Relaxed structures from a DFT study of Er on Cd's site in Mg3CdTe4 (P-43m)

They can include metastable forms and reference structures, such as a clean host or a free molecule. Learned potentials proposed many of the starting structures, and made any amorphous part.

A periodic cell (Cd5ErMg18Te24, net moment 1 μB), relaxed in HSE06:
48
Lattice="6.4584 -6.4584 6.4584 6.4584 -6.4584 -6.4584 6.4584 12.9167 0" pbc="T T T"
Te 11.397 4.948 -4.969
Te 8.134 1.679 -4.823
Te 8.171 -4.751 -4.595
Mg 9.723 -0.004 -3.284
Mg 12.901 3.259 -3.298
Mg 9.724 6.455 -3.29
Mg 9.799 -6.526 -3.16
Mg 6.405 -3.115 -3.157
Mg 6.482 3.248 -3.231
Te 11.293 1.657 -1.685
Te 17.513 1.72 -1.691
Te 8.137 4.847 -1.669
Te 14.532 4.815 -1.662
Te 11.286 8.079 -1.656
Te 8.189 11.068 -1.678
Te 11.328 -4.811 -1.621
Te 14.519 -1.658 -1.65
Te 8.124 -1.575 -1.63
Te 4.908 1.631 -1.61
Mg 3.113 3.118 -0.114
Cd 6.469 -6.455 -0.046
Mg 9.707 -3.208 -0.036
Mg 16.171 -3.187 -0.01
Cd 12.892 -0.001 -0.043
Mg 9.706 3.238 -0.029
Cd 6.428 6.405 -0.035
Mg 9.621 -9.586 0.087
Cd 12.911 -6.423 0.069
Mg 3.328 -3.307 0.093
Cd 6.484 -0.02 0.057
Te 8.102 -4.818 1.554
Te 11.283 -1.622 1.635
Te 14.533 1.604 1.607
Te 8.119 1.666 1.623
Te 4.77 4.768 1.551
Te 11.298 4.839 1.623
Te 8.043 8.064 1.597
Te 11.224 -7.993 1.705
Te 4.924 -1.705 1.704
Mg 9.679 0.017 3.221
Mg 6.43 3.239 3.174
Mg 12.874 3.157 3.183
Mg 9.596 6.41 3.172
Mg 9.563 -6.318 3.369
Mg 6.597 -3.368 3.374
Te 8.076 -1.553 4.85
Te 11.268 1.63 4.828
Er 6.751 -6.159 6.172

A periodic cell (Cd5ErMg18Te24, charge -1), relaxed in HSE06 with forces of up to 0.16 eV/Å left:
48
Lattice="6.4584 -6.4584 6.4584 6.4584 -6.4584 -6.4584 6.4584 12.9167 0" pbc="T T T"
Te 11.396 4.944 -4.97
Te 8.148 1.694 -4.842
Te 8.15 -4.766 -4.536
Mg 9.752 -0.032 -3.351
Mg 12.911 3.251 -3.319
Mg 9.734 6.473 -3.308
Mg 9.844 -6.554 -3.191
Mg 6.377 -3.057 -3.186
Mg 6.528 3.272 -3.239
Te 4.815 -4.808 -1.673
Te 11.354 -4.803 -1.656
Te 14.51 -1.667 -1.677
Te 8.131 -1.542 -1.66
Te 11.295 1.648 -1.709
Te 17.47 1.715 -1.659
Te 14.552 4.794 -1.684
Te 8.152 4.887 -1.663
Te 5.048 1.636 -1.595
Te 8.207 11.026 -1.641
Mg 2.785 2.8 -0.459
Cd 6.469 -6.456 -0.107
Mg 9.736 -3.178 -0.108
Cd 12.9 0.001 -0.059
Mg 9.716 3.243 -0.054
Mg 16.179 -3.18 -0.031
Cd 6.369 6.344 0.017
Mg 9.661 -9.524 0.127
Cd 12.833 -6.422 0.14
Mg 3.377 -3.288 0.148
Cd 6.473 -0.095 0.129
Te 8.122 -4.793 1.423
Te 4.666 4.669 1.462
Te 11.292 -1.617 1.627
Te 14.539 1.62 1.587
Te 8.134 1.681 1.603
Te 11.315 4.847 1.608
Te 8.043 8.045 1.579
Te 11.127 -7.895 1.809
Te 5.011 -1.8 1.809
Mg 6.399 3.268 3.104
Mg 9.701 0.058 3.211
Mg 12.902 3.172 3.184
Mg 9.604 6.416 3.169
Mg 9.263 -5.973 3.681
Mg 6.931 -3.665 3.683
Te 11.303 1.642 4.83
Te 8.065 -1.41 4.855
Er 6.776 -6.138 6.164

A periodic cell (Cd5ErMg18Te24, net moment 1 μB), relaxed in HSE06 with forces of up to 0.15 eV/Å left:
48
Lattice="6.4584 -6.4584 6.4584 6.4584 -6.4584 -6.4584 6.4584 12.9167 0" pbc="T T T"
Te 11.282 -1.623 -4.805
Te 8.088 1.625 -4.805
Te 8.171 -4.757 -4.733
Te 11.206 4.77 -4.743
Mg 9.732 -6.457 -3.181
Mg 6.462 -3.19 -3.192
Mg 12.915 -3.227 -3.222
Mg 9.687 0.002 -3.214
Mg 6.454 3.231 -3.223
Mg 12.902 3.197 -3.198
Mg 9.639 6.457 -3.188
Te 11.308 -4.814 -1.601
Te 8.096 -1.61 -1.605
Te 14.559 -1.642 -1.64
Te 4.812 1.642 -1.64
Te 11.278 1.612 -1.603
Te 8.065 4.816 -1.604
Te 14.539 4.83 -1.639
Te 11.287 8.086 -1.637
Cd 12.946 -6.464 -0.001
Mg 3.246 -3.242 -0.004
Mg 9.688 -3.223 0.008
Mg 16.121 -3.25 0.004
Cd 6.458 0.034 -0.001
Cd 12.917 -0.034 -0.001
Mg 9.684 3.226 0.007
Mg 16.121 3.243 -0.006
Mg 3.251 3.257 0
Cd 6.428 6.462 -0.003
Cd 12.915 6.457 0.001
Er 6.464 12.905 0.008
Te 11.307 -8.108 1.604
Te 8.091 -4.82 1.626
Te 4.812 -1.603 1.608
Te 11.28 -1.638 1.647
Te 8.091 1.643 1.647
Te 14.553 1.61 1.611
Te 11.275 4.828 1.627
Te 8.059 8.113 1.603
Mg 9.73 -6.454 3.176
Mg 6.456 -3.185 3.184
Mg 9.685 0.003 3.227
Mg 12.905 3.191 3.184
Mg 9.636 6.463 3.18
Te 8.161 -8.158 4.72
Te 11.212 8.158 4.723
Te 8.1 -1.639 4.817
Te 11.269 1.642 4.82

A periodic cell (Cd5ErMg18Te24, charge -3), relaxed in HSE06:
48
Lattice="6.4584 -6.4584 6.4584 6.4584 -6.4584 -6.4584 6.4584 12.9167 0" pbc="T T T"
Te 11.415 4.823 -4.908
Te 8.141 1.733 -4.769
Te 8.441 -4.857 -4.444
Mg 5.994 -3.607 -3.795
Mg 9.964 6.723 -3.486
Mg 9.676 -0.095 -3.284
Mg 6.502 3.348 -3.206
Mg 13.008 3.26 -3.196
Mg 9.895 -6.718 -3.035
Te 7.964 -1.704 -1.826
Te 8.212 5 -1.771
Te 14.47 -1.677 -1.671
Te 11.266 1.623 -1.719
Te 11.338 -4.793 -1.584
Te 4.837 -4.806 -1.514
Te 5.006 1.746 -1.539
Te 14.723 4.583 -1.471
Te 8.035 11.267 -1.456
Mg 2.658 2.789 -0.442
Mg 9.603 -3.151 -0.15
Cd 6.587 -6.546 -0.131
Mg 9.657 3.268 -0.137
Cd 6.378 6.348 -0.06
Er 12.938 -12.293 0.021
Mg 16.159 -3.188 -0.01
Cd 6.478 -0.157 -0.012
Cd 12.851 0.004 -0.025
Mg 3.309 -3.177 0.141
Cd 12.801 -6.382 0.244
Mg 10.332 -10.094 0.525
Te 8.082 -4.772 1.483
Te 8.073 1.698 1.532
Te 4.68 4.728 1.467
Te 11.307 4.771 1.544
Te 7.987 8.065 1.536
Te 11.203 -1.618 1.625
Te 14.448 1.65 1.615
Te 5.049 -1.785 1.783
Te 11.037 -7.721 1.927
Mg 9.53 6.315 3.014
Mg 6.343 3.241 3.109
Mg 9.647 0.127 3.186
Mg 12.949 3.292 3.265
Mg 9.33 -6.007 3.657
Mg 6.951 -3.682 3.796
Te 10.958 8.08 4.495
Te 11.28 1.684 4.798
Te 8.037 -1.31 4.887

A periodic cell (Cd5ErMg18Te24, charge -2, net moment 1 μB), relaxed in HSE06:
48
Lattice="6.4584 -6.4584 6.4584 6.4584 -6.4584 -6.4584 6.4584 12.9167 0" pbc="T T T"
Te 11.415 4.969 -4.982
Te 8.171 1.701 -4.855
Te 8.143 -4.734 -4.502
Mg 9.754 -0.032 -3.343
Mg 6.565 3.301 -3.265
Mg 12.908 3.277 -3.33
Mg 9.766 6.496 -3.318
Mg 9.818 -6.529 -3.212
Mg 6.379 -3.056 -3.177
Te 14.503 -1.694 -1.687
Te 11.302 1.656 -1.714
Te 17.446 1.673 -1.689
Te 14.558 4.794 -1.673
Te 8.169 4.917 -1.674
Te 8.169 10.976 -1.706
Te 4.824 -4.805 -1.638
Te 11.35 -4.819 -1.634
Te 8.128 -1.527 -1.636
Te 5.096 1.704 -1.616
Mg 2.703 2.677 -0.494
Cd 6.498 -6.448 -0.078
Mg 9.707 -3.203 -0.093
Cd 12.905 -0.014 -0.08
Mg 9.715 3.254 -0.066
Mg 16.207 -3.16 -0.027
Cd 6.369 6.35 0.024
Mg 9.699 -9.559 0.098
Cd 12.85 -6.452 0.142
Mg 3.343 -3.239 0.118
Cd 6.438 -0.065 0.12
Te 8.131 -4.804 1.49
Te 4.675 4.676 1.475
Te 11.289 -1.614 1.609
Te 14.539 1.601 1.562
Te 8.135 1.696 1.596
Te 11.305 4.839 1.6
Te 8.037 8.06 1.571
Te 11.131 -7.909 1.803
Te 4.992 -1.78 1.798
Mg 6.382 3.25 3.112
Mg 9.688 0.055 3.201
Mg 12.883 3.132 3.166
Mg 9.585 6.413 3.164
Mg 9.25 -5.97 3.822
Mg 6.911 -3.676 3.768
Te 11.285 1.622 4.825
Te 8.103 -1.406 4.866
Er 6.852 -6.107 6.132

A periodic cell (Cd5ErMg18Te24, charge +1), relaxed in DD-RSH-CAM:
48
Lattice="6.4584 -6.4584 6.4584 6.4584 -6.4584 -6.4584 6.4584 12.9167 0" pbc="T T T"
Er 6.456 -6.45 -6.455
Te 8.145 -4.766 -4.773
Te 11.285 -1.629 -4.804
Te 8.087 1.629 -4.799
Te 11.228 4.769 -4.78
Mg 9.737 -6.471 -3.184
Mg 6.44 -3.174 -3.184
Mg 9.689 0 -3.226
Mg 12.931 3.18 -3.187
Mg 9.639 6.471 -3.188
Te 8.084 -8.084 -1.652
Te 4.832 -4.833 -1.652
Te 11.286 -4.804 -1.623
Te 8.111 -1.631 -1.623
Te 14.55 -1.634 -1.636
Te 4.818 1.632 -1.636
Te 11.265 1.633 -1.624
Te 8.088 4.803 -1.629
Cd 6.458 -6.458 0.009
Cd 12.927 -6.446 -0.006
Mg 3.275 -3.27 0.017
Mg 16.089 -3.279 -0.028
Mg 9.692 -3.224 0.012
Cd 6.479 0.019 -0.002
Cd 12.894 -0.016 0.001
Mg 9.68 3.224 0.009
Mg 3.28 3.277 -0.027
Mg 16.099 3.271 0.021
Cd 6.45 6.444 -0.009
Te 11.287 -8.1 1.622
Te 8.091 -4.819 1.638
Te 4.814 -1.62 1.621
Te 14.556 1.623 1.624
Te 11.278 4.821 1.637
Te 8.083 8.106 1.618
Te 11.273 -1.642 1.651
Te 8.098 1.644 1.651
Mg 9.724 -6.431 3.187
Mg 6.487 -3.176 3.185
Mg 12.906 -3.23 3.231
Mg 9.684 -0.001 3.225
Mg 6.46 3.228 3.229
Mg 12.878 3.178 3.187
Mg 9.638 6.429 3.184
Te 4.77 -4.77 4.763
Te 8.098 -1.635 4.823
Te 11.272 1.632 4.824
Te 14.594 4.772 4.769

A periodic cell (Cd5ErMg18Te24, net moment 1 μB), relaxed in DD-RSH-CAM:
48
Lattice="6.4584 -6.4584 6.4584 6.4584 -6.4584 -6.4584 6.4584 12.9167 0" pbc="T T T"
Te 11.39 4.941 -4.961
Te 8.138 1.684 -4.82
Te 8.176 -4.747 -4.591
Mg 9.722 -0.004 -3.284
Mg 12.903 3.259 -3.297
Mg 9.723 6.456 -3.288
Mg 9.799 -6.525 -3.159
Mg 6.406 -3.116 -3.156
Mg 6.483 3.248 -3.233
Te 14.521 -1.662 -1.654
Te 11.289 1.661 -1.689
Te 17.509 1.724 -1.696
Te 8.14 4.842 -1.673
Te 14.537 4.812 -1.665
Te 11.282 8.083 -1.658
Te 8.195 11.065 -1.684
Te 11.325 -4.806 -1.624
Te 8.129 -1.579 -1.633
Te 4.904 1.637 -1.614
Mg 3.116 3.121 -0.111
Cd 6.47 -6.454 -0.045
Mg 9.707 -3.208 -0.035
Mg 16.17 -3.188 -0.012
Cd 12.892 -0.002 -0.044
Mg 9.706 3.238 -0.029
Cd 6.428 6.406 -0.036
Mg 9.621 -9.587 0.086
Cd 12.913 -6.422 0.067
Mg 3.326 -3.307 0.093
Cd 6.484 -0.019 0.056
Te 8.107 -4.813 1.56
Te 11.279 -1.626 1.638
Te 14.536 1.608 1.611
Te 8.123 1.67 1.626
Te 4.769 4.767 1.556
Te 11.293 4.835 1.627
Te 8.047 8.067 1.601
Te 11.222 -8 1.706
Te 4.917 -1.707 1.706
Mg 9.679 0.018 3.221
Mg 6.431 3.238 3.174
Mg 12.875 3.157 3.184
Mg 9.596 6.41 3.173
Mg 9.567 -6.32 3.365
Mg 6.594 -3.365 3.371
Te 8.081 -1.558 4.845
Te 11.264 1.634 4.823
Er 6.744 -6.165 6.179

A periodic cell (Cd5ErMg18Te24, charge -1), relaxed in DD-RSH-CAM with forces of up to 0.17 eV/Å left:
48
Lattice="6.4584 -6.4584 6.4584 6.4584 -6.4584 -6.4584 6.4584 12.9167 0" pbc="T T T"
Te 11.387 4.936 -4.962
Te 8.152 1.699 -4.84
Te 8.155 -4.762 -4.533
Mg 9.751 -0.03 -3.349
Mg 12.913 3.25 -3.317
Mg 9.733 6.475 -3.306
Mg 9.843 -6.552 -3.189
Mg 6.378 -3.059 -3.185
Mg 6.529 3.272 -3.24
Te 4.812 -4.805 -1.675
Te 11.351 -4.799 -1.659
Te 14.513 -1.671 -1.681
Te 8.135 -1.546 -1.663
Te 11.291 1.652 -1.713
Te 17.466 1.718 -1.663
Te 14.556 4.791 -1.687
Te 8.156 4.882 -1.667
Te 5.044 1.643 -1.6
Te 8.212 11.022 -1.646
Mg 2.788 2.802 -0.456
Cd 6.47 -6.455 -0.105
Mg 9.737 -3.178 -0.107
Cd 12.9 0.002 -0.06
Mg 9.716 3.243 -0.054
Mg 16.178 -3.181 -0.033
Cd 6.37 6.346 0.014
Mg 9.66 -9.527 0.125
Cd 12.837 -6.421 0.138
Mg 3.375 -3.29 0.147
Cd 6.474 -0.093 0.127
Te 8.127 -4.787 1.428
Te 4.668 4.67 1.471
Te 11.289 -1.62 1.631
Te 14.542 1.624 1.592
Te 8.138 1.686 1.605
Te 11.311 4.842 1.613
Te 8.046 8.048 1.584
Te 11.128 -7.905 1.808
Te 5 -1.8 1.808
Mg 6.4 3.266 3.105
Mg 9.702 0.059 3.21
Mg 12.902 3.172 3.185
Mg 9.603 6.416 3.17
Mg 9.266 -5.976 3.679
Mg 6.928 -3.662 3.681
Te 8.071 -1.414 4.849
Te 11.299 1.646 4.824
Er 6.769 -6.145 6.172

A periodic cell (Cd5ErMg18Te24, net moment 1 μB), relaxed in DD-RSH-CAM with forces of up to 0.17 eV/Å left:
48
Lattice="6.4584 -6.4584 6.4584 6.4584 -6.4584 -6.4584 6.4584 12.9167 0" pbc="T T T"
Te 11.279 -1.627 -4.802
Te 8.092 1.63 -4.802
Te 8.178 -4.75 -4.724
Te 11.199 4.764 -4.735
Mg 9.734 -6.456 -3.18
Mg 6.462 -3.189 -3.191
Mg 12.915 -3.227 -3.224
Mg 9.687 0.003 -3.215
Mg 6.454 3.231 -3.224
Mg 12.901 3.197 -3.197
Mg 9.638 6.456 -3.187
Te 11.306 -4.809 -1.603
Te 8.101 -1.613 -1.608
Te 14.561 -1.646 -1.643
Te 4.81 1.647 -1.643
Te 11.274 1.615 -1.605
Te 8.067 4.811 -1.606
Te 14.544 4.826 -1.643
Te 11.283 8.09 -1.641
Cd 12.947 -6.464 -0.001
Mg 3.246 -3.242 -0.004
Mg 9.689 -3.223 0.008
Mg 16.122 -3.249 0.005
Cd 6.458 0.033 -0.002
Cd 12.917 -0.034 -0.001
Mg 9.683 3.226 0.007
Mg 16.122 3.243 -0.006
Mg 3.25 3.257 0.001
Cd 6.427 6.462 -0.003
Cd 12.915 6.457 0.001
Er 6.464 12.904 0.008
Te 11.304 -8.112 1.607
Te 8.094 -4.815 1.63
Te 4.809 -1.607 1.611
Te 11.277 -1.641 1.649
Te 8.094 1.646 1.649
Te 14.557 1.614 1.615
Te 11.271 4.824 1.631
Te 8.062 8.118 1.606
Mg 9.731 -6.454 3.175
Mg 6.455 -3.185 3.185
Mg 9.685 0.003 3.226
Mg 12.905 3.191 3.184
Mg 9.633 6.463 3.179
Te 8.169 -8.164 4.711
Te 11.203 8.164 4.715
Te 8.105 -1.643 4.812
Te 11.264 1.645 4.816

A periodic cell (Cd5ErMg18Te24, charge -3), relaxed in DD-RSH-CAM with forces of up to 0.20 eV/Å left:
48
Lattice="6.4584 -6.4584 6.4584 6.4584 -6.4584 -6.4584 6.4584 12.9167 0" pbc="T T T"
Te 11.404 4.809 -4.898
Te 8.141 1.735 -4.769
Te 8.458 -4.841 -4.425
Mg 5.997 -3.604 -3.788
Mg 9.967 6.729 -3.491
Mg 9.675 -0.093 -3.287
Mg 6.502 3.349 -3.208
Mg 13.007 3.254 -3.196
Mg 9.9 -6.717 -3.03
Te 7.975 -1.709 -1.83
Te 8.215 4.995 -1.777
Te 14.47 -1.681 -1.674
Te 11.26 1.624 -1.722
Te 11.335 -4.787 -1.589
Te 4.832 -4.804 -1.516
Te 5.006 1.752 -1.543
Te 14.726 4.577 -1.481
Te 8.047 11.255 -1.464
Mg 2.665 2.794 -0.436
Cd 6.588 -6.546 -0.13
Mg 9.604 -3.154 -0.148
Mg 9.657 3.268 -0.139
Cd 6.378 6.349 -0.063
Er 12.937 -12.304 0.022
Mg 16.154 -3.19 -0.012
Cd 6.48 -0.158 -0.011
Cd 12.85 0.005 -0.025
Mg 3.312 -3.182 0.144
Cd 12.799 -6.383 0.242
Mg 10.325 -10.09 0.523
Te 8.086 -4.768 1.488
Te 8.077 1.703 1.533
Te 4.68 4.725 1.474
Te 11.302 4.768 1.545
Te 7.991 8.068 1.542
Te 11.199 -1.621 1.628
Te 14.447 1.655 1.619
Te 5.042 -1.79 1.79
Te 11.033 -7.727 1.93
Mg 9.526 6.313 3.012
Mg 6.345 3.24 3.108
Mg 9.648 0.128 3.184
Mg 12.947 3.292 3.264
Mg 9.332 -6.007 3.658
Mg 6.949 -3.68 3.795
Te 10.94 8.097 4.479
Te 11.275 1.687 4.795
Te 8.043 -1.313 4.883

A periodic cell (Cd5ErMg18Te24, charge -2, net moment 1 μB), relaxed in DD-RSH-CAM:
48
Lattice="6.4584 -6.4584 6.4584 6.4584 -6.4584 -6.4584 6.4584 12.9167 0" pbc="T T T"
Te 11.407 4.96 -4.974
Te 8.174 1.705 -4.854
Te 8.146 -4.73 -4.497
Mg 9.751 -0.03 -3.341
Mg 6.566 3.302 -3.267
Mg 12.91 3.276 -3.327
Mg 9.765 6.497 -3.317
Mg 9.816 -6.527 -3.211
Mg 6.38 -3.059 -3.176
Te 14.505 -1.698 -1.69
Te 11.298 1.66 -1.717
Te 17.44 1.675 -1.693
Te 14.562 4.791 -1.675
Te 8.174 4.912 -1.678
Te 8.171 10.973 -1.711
Te 4.82 -4.802 -1.64
Te 11.347 -4.815 -1.636
Te 8.133 -1.531 -1.638
Te 5.095 1.711 -1.622
Mg 2.705 2.677 -0.492
Cd 6.498 -6.447 -0.075
Mg 9.708 -3.203 -0.091
Cd 12.906 -0.013 -0.081
Mg 9.714 3.253 -0.066
Mg 16.206 -3.16 -0.03
Cd 6.37 6.352 0.02
Mg 9.698 -9.562 0.096
Cd 12.854 -6.452 0.139
Mg 3.34 -3.24 0.116
Cd 6.438 -0.062 0.117
Te 8.136 -4.799 1.496
Te 4.678 4.678 1.485
Te 11.287 -1.617 1.612
Te 14.542 1.604 1.566
Te 8.138 1.699 1.597
Te 11.301 4.834 1.604
Te 8.04 8.062 1.576
Te 11.133 -7.92 1.8
Te 4.982 -1.778 1.796
Mg 6.383 3.247 3.113
Mg 9.689 0.056 3.199
Mg 12.883 3.132 3.167
Mg 9.584 6.413 3.165
Mg 9.253 -5.972 3.822
Mg 6.908 -3.675 3.769
Te 11.28 1.626 4.82
Te 8.11 -1.411 4.86
Er 6.845 -6.112 6.139
